Relaxed structures from a DFT study of aniline adsorbed on GaAs(100)-(2×2), ending in As dimers with one H each

They can include metastable forms and reference structures, such as a clean host or a free molecule. Learned potentials proposed many of the starting structures, and made any amorphous part.

A slab (As40C6Ga32H15N), relaxed in r2SCAN+rVV10 with the first 36 atoms held:
94
Lattice="11.2952 0 0 0 11.2952 0 0 0 35" pbc="T T F"
H 3.93 3.989 5
H 10.189 4.482 5
H 9.578 9.637 5
H 4.541 10.13 5
As 6.582 0.918 6.049
As 1.889 1.906 6.049
As 0.935 6.565 6.049
As 7.537 7.554 6.049
As 3.645 3.647 6.444
As 10.473 4.824 6.444
As 9.293 9.295 6.444
As 4.826 10.472 6.444
Ga 2.819 0.202 7.573
Ga 5.653 2.621 7.573
Ga 0.199 2.83 7.589
Ga 2.625 5.642 7.589
Ga 8.466 5.85 7.573
Ga 0.005 8.269 7.573
Ga 5.846 8.477 7.589
Ga 8.273 11.289 7.589
As 9.883 1.412 8.899
As 7.059 4.236 8.864
As 4.236 7.059 8.899
As 1.412 9.883 8.864
As 4.236 1.412 9.125
As 9.883 7.059 9.125
As 1.412 4.236 9.158
As 7.059 9.883 9.158
Ga 0 0 10.434
Ga 5.648 0 10.434
Ga 2.824 2.824 10.434
Ga 8.471 2.824 10.434
Ga 0 5.648 10.434
Ga 5.648 5.648 10.434
Ga 2.824 8.471 10.434
Ga 8.471 8.471 10.434
As 4.29 4.192 11.841
As 9.828 4.28 11.837
As 9.935 9.841 11.84
As 4.185 9.925 11.839
As 1.454 1.362 11.852
As 7.019 1.462 11.854
As 7.1 7.01 11.853
As 1.374 7.108 11.854
Ga 8.495 0.006 13.115
Ga 11.27 2.821 13.106
Ga 2.852 5.653 13.117
Ga 5.622 8.464 13.116
Ga 5.655 2.851 13.405
Ga 8.462 5.618 13.402
Ga 0.005 8.497 13.398
Ga 2.827 11.273 13.4
As 1.409 4.234 14.429
As 7.059 9.884 14.438
As 9.884 1.417 14.481
As 4.25 7.049 14.49
As 4.239 1.416 14.871
As 7.057 4.236 14.919
As 9.88 7.056 14.859
As 1.419 9.884 14.9
Ga 11.278 0.245 16.091
Ga 8.504 2.59 16.107
Ga 2.591 2.874 16.063
Ga 0.242 5.619 16.054
Ga 5.61 5.869 16.137
Ga 2.856 8.229 16.093
Ga 8.23 8.498 16.059
Ga 5.883 11.256 16.068
As 10.499 3.642 17.216
As 3.613 4.831 17.229
As 4.835 9.292 17.224
As 9.307 10.456 17.204
As 7.568 0.885 17.614
As 0.944 1.911 17.623
As 1.883 6.568 17.619
As 6.582 7.564 17.632
H 9.622 10.109 18.642
H 10.213 3.999 18.659
H 3.861 4.463 18.664
H 4.518 9.646 18.66
H 7.825 3.345 19.296
N 7.313 4.213 19.352
H 7.901 4.997 19.591
H 5.847 2.037 19.72
C 6.112 4.146 20.05
C 5.411 2.937 20.142
H 6.079 6.239 20.538
C 5.545 5.298 20.607
H 3.637 1.949 20.809
C 4.168 2.893 20.757
C 4.3 5.241 21.218
C 3.597 4.043 21.293
H 3.874 6.147 21.634
H 2.623 4.005 21.763

A slab (As40C6Ga32H15N), relaxed in r2SCAN+rVV10 with the first 36 atoms held:
94
Lattice="11.2952 0 0 0 11.2952 0 0 0 35" pbc="T T F"
H 3.93 3.989 5
H 10.189 4.482 5
H 9.578 9.637 5
H 4.541 10.13 5
As 6.582 0.918 6.049
As 1.889 1.906 6.049
As 0.935 6.565 6.049
As 7.537 7.554 6.049
As 3.645 3.647 6.444
As 10.473 4.824 6.444
As 9.293 9.295 6.444
As 4.826 10.472 6.444
Ga 2.819 0.202 7.573
Ga 5.653 2.621 7.573
Ga 0.199 2.83 7.589
Ga 2.625 5.642 7.589
Ga 8.466 5.85 7.573
Ga 0.005 8.269 7.573
Ga 5.846 8.477 7.589
Ga 8.273 11.289 7.589
As 9.883 1.412 8.899
As 7.059 4.236 8.864
As 4.236 7.059 8.899
As 1.412 9.883 8.864
As 4.236 1.412 9.125
As 9.883 7.059 9.125
As 1.412 4.236 9.158
As 7.059 9.883 9.158
Ga 0 0 10.434
Ga 5.648 0 10.434
Ga 2.824 2.824 10.434
Ga 8.471 2.824 10.434
Ga 0 5.648 10.434
Ga 5.648 5.648 10.434
Ga 2.824 8.471 10.434
Ga 8.471 8.471 10.434
As 4.288 4.193 11.84
As 9.831 4.279 11.839
As 9.935 9.84 11.841
As 4.179 9.928 11.837
As 1.452 1.363 11.853
As 7.019 1.462 11.854
As 7.101 7.009 11.853
As 1.37 7.11 11.853
Ga 8.494 0.003 13.117
Ga 11.27 2.819 13.113
Ga 2.846 5.652 13.113
Ga 5.621 8.47 13.107
Ga 5.652 2.849 13.401
Ga 8.469 5.623 13.402
Ga 0.002 8.495 13.403
Ga 2.817 11.27 13.401
As 1.408 4.238 14.438
As 7.052 9.881 14.433
As 9.888 1.409 14.482
As 4.239 7.059 14.477
As 4.234 1.411 14.864
As 7.063 4.236 14.908
As 9.88 7.061 14.871
As 1.409 9.884 14.911
Ga 11.249 0.225 16.115
Ga 8.499 2.575 16.1
Ga 2.585 2.858 16.06
Ga 0.231 5.609 16.068
Ga 5.626 5.894 16.1
Ga 2.859 8.234 16.092
Ga 8.232 8.517 16.066
Ga 5.888 11.264 16.064
As 10.482 3.638 17.229
As 3.647 4.822 17.215
As 4.839 9.293 17.223
As 9.271 10.468 17.22
As 7.539 0.907 17.626
As 0.936 1.909 17.619
As 1.903 6.55 17.613
As 6.584 7.562 17.631
H 9.547 10.101 18.649
H 10.172 3.986 18.668
H 3.955 4.476 18.654
H 4.529 9.641 18.663
H 1.977 9.098 19.182
H 1.962 10.776 19.386
N 1.663 9.879 19.737
H 0.191 7.686 19.928
C 0.362 9.812 20.205
C 10.983 8.585 20.27
H 0.223 0.622 20.626
C 11.004 10.963 20.666
H 9.181 7.563 20.799
C 9.688 8.521 20.765
C 9.036 9.668 21.207
C 9.709 10.885 21.158
H 9.218 0.493 21.5
H 8.023 9.613 21.585

A slab (As40C6Ga32H15N), relaxed in r2SCAN+rVV10 with the first 36 atoms held:
94
Lattice="11.2952 0 0 0 11.2952 0 0 0 35" pbc="T T F"
H 3.93 3.989 5
H 10.189 4.482 5
H 9.578 9.637 5
H 4.541 10.13 5
As 6.582 0.918 6.049
As 1.889 1.906 6.049
As 0.935 6.565 6.049
As 7.537 7.554 6.049
As 3.645 3.647 6.444
As 10.473 4.824 6.444
As 9.293 9.295 6.444
As 4.826 10.472 6.444
Ga 2.819 0.202 7.573
Ga 5.653 2.621 7.573
Ga 0.199 2.83 7.589
Ga 2.625 5.642 7.589
Ga 8.466 5.85 7.573
Ga 0.005 8.269 7.573
Ga 5.846 8.477 7.589
Ga 8.273 11.289 7.589
As 9.883 1.412 8.899
As 7.059 4.236 8.864
As 4.236 7.059 8.899
As 1.412 9.883 8.864
As 4.236 1.412 9.125
As 9.883 7.059 9.125
As 1.412 4.236 9.158
As 7.059 9.883 9.158
Ga 0 0 10.434
Ga 5.648 0 10.434
Ga 2.824 2.824 10.434
Ga 8.471 2.824 10.434
Ga 0 5.648 10.434
Ga 5.648 5.648 10.434
Ga 2.824 8.471 10.434
Ga 8.471 8.471 10.434
As 4.288 4.192 11.84
As 9.831 4.279 11.839
As 9.935 9.839 11.841
As 4.18 9.928 11.837
As 1.452 1.363 11.853
As 7.02 1.461 11.854
As 7.101 7.009 11.853
As 1.371 7.11 11.854
Ga 8.494 0.002 13.117
Ga 11.27 2.819 13.113
Ga 2.846 5.65 13.114
Ga 5.622 8.469 13.107
Ga 5.651 2.849 13.402
Ga 8.469 5.622 13.402
Ga 0.002 8.494 13.404
Ga 2.817 11.269 13.402
As 1.409 4.236 14.439
As 7.053 9.88 14.435
As 9.887 1.409 14.482
As 4.239 7.058 14.477
As 4.234 1.41 14.866
As 7.062 4.235 14.909
As 9.879 7.06 14.872
As 1.408 9.883 14.911
Ga 11.248 0.224 16.115
Ga 8.499 2.575 16.101
Ga 2.584 2.856 16.062
Ga 0.23 5.606 16.068
Ga 5.625 5.893 16.101
Ga 2.858 8.232 16.092
Ga 8.232 8.515 16.069
Ga 5.888 11.263 16.065
As 10.482 3.636 17.23
As 3.646 4.82 17.215
As 4.837 9.292 17.223
As 9.271 10.468 17.222
As 7.539 0.907 17.627
As 0.935 1.906 17.622
As 1.902 6.548 17.612
As 6.582 7.561 17.633
H 10.171 3.985 18.668
H 3.955 4.476 18.655
H 4.526 9.64 18.663
H 9.555 10.107 18.651
H 1.949 9.017 19.216
H 1.958 10.696 19.427
N 1.641 9.803 19.77
H 0.127 7.634 19.938
C 0.335 9.755 20.229
C 10.934 8.54 20.283
H 0.23 0.565 20.657
C 10.995 10.915 20.691
H 9.111 7.549 20.796
C 9.636 8.497 20.77
C 9.001 9.653 21.215
C 9.696 10.858 21.176
H 9.219 0.474 21.518
H 7.986 9.615 21.589

A slab (As40C6Ga32H15N), relaxed in r2SCAN+rVV10 with the first 36 atoms held:
94
Lattice="11.2952 0 0 0 11.2952 0 0 0 35" pbc="T T F"
H 3.93 3.989 5
H 10.189 4.482 5
H 9.578 9.637 5
H 4.541 10.13 5
As 6.582 0.918 6.049
As 1.889 1.906 6.049
As 0.935 6.565 6.049
As 7.537 7.554 6.049
As 3.645 3.647 6.444
As 10.473 4.824 6.444
As 9.293 9.295 6.444
As 4.826 10.472 6.444
Ga 2.819 0.202 7.573
Ga 5.653 2.621 7.573
Ga 0.199 2.83 7.589
Ga 2.625 5.642 7.589
Ga 8.466 5.85 7.573
Ga 0.005 8.269 7.573
Ga 5.846 8.477 7.589
Ga 8.273 11.289 7.589
As 9.883 1.412 8.899
As 7.059 4.236 8.864
As 4.236 7.059 8.899
As 1.412 9.883 8.864
As 4.236 1.412 9.125
As 9.883 7.059 9.125
As 1.412 4.236 9.158
As 7.059 9.883 9.158
Ga 0 0 10.434
Ga 5.648 0 10.434
Ga 2.824 2.824 10.434
Ga 8.471 2.824 10.434
Ga 0 5.648 10.434
Ga 5.648 5.648 10.434
Ga 2.824 8.471 10.434
Ga 8.471 8.471 10.434
As 4.288 4.193 11.84
As 9.829 4.28 11.837
As 9.935 9.84 11.84
As 4.184 9.927 11.838
As 1.452 1.362 11.854
As 7.018 1.463 11.853
As 7.101 7.009 11.854
As 1.372 7.109 11.854
Ga 8.495 0.005 13.113
Ga 11.267 2.821 13.111
Ga 2.846 5.65 13.116
Ga 5.623 8.468 13.111
Ga 5.651 2.85 13.403
Ga 8.468 5.62 13.403
Ga 0.003 8.496 13.401
Ga 2.822 11.269 13.4
As 1.405 4.235 14.435
As 7.057 9.886 14.436
As 9.882 1.413 14.482
As 4.241 7.057 14.479
As 4.234 1.413 14.866
As 7.061 4.234 14.914
As 9.885 7.056 14.868
As 1.414 9.882 14.907
Ga 11.271 0.244 16.099
Ga 8.502 2.581 16.109
Ga 2.586 2.865 16.062
Ga 0.241 5.61 16.073
Ga 5.607 5.874 16.109
Ga 2.852 8.222 16.097
Ga 8.239 8.511 16.057
Ga 5.886 11.266 16.065
As 10.484 3.641 17.228
As 3.642 4.81 17.212
As 4.829 9.298 17.211
As 9.294 10.468 17.213
As 7.547 0.896 17.63
As 0.938 1.913 17.629
As 1.908 6.545 17.628
As 6.575 7.571 17.609
H 3.932 4.445 18.643
H 9.606 10.112 18.649
H 10.169 3.99 18.666
H 4.518 9.645 18.652
H 7.191 3.033 19.776
H 7.054 5.483 20.038
C 6.273 3.483 20.14
H 5.253 1.598 20.341
C 6.202 4.86 20.285
H 5.586 7.364 20.313
C 5.187 2.672 20.459
C 5.025 5.464 20.75
C 4.027 3.266 20.946
N 4.955 6.838 20.901
H 4.024 7.224 20.912
C 3.941 4.644 21.091
H 3.17 2.654 21.204
H 3.026 5.098 21.456
